[r2SCAN, harmonic] AsBaHHg in P3m1: ⟨F⟩_Ba (r²SCAN) = 62 N/m